| Compound | Space group | Method | Energy of mixing from Pb2CdSe2Te and Pb2CdS2Te in the P3m1 structure [meV/atom] |
|---|---|---|---|
| monoclinic Pb2CdSeSTe | Cm | DFT (LDA) | 3.500 |